compound & case & method & remark & largest free energy barrier at 25 °C measured from the reactants or any preceding minimum [kJ mol⁻¹] & log10 of the reaction rate per bond in 1/s from the Eyring equation at 25 °C with 1 M etchant \\
\hline
Si–C bond cleavage in the SiC or SiCO cluster model Si(OH)3-CH2SiH3 by HF2⁻ in aqueous solution & no further explicit waters, etchant at 1 mol/L, associative path & ωB97M-V/C-PCM//B3LYP-D4 & this method missed its lab check; B3LYP-D4 and ωB97M-V disagree, so the saddle may be misplaced; with so few waters the separated reactants lie too high, so the etchant seems too reactive & 124.1 & -8.9 \\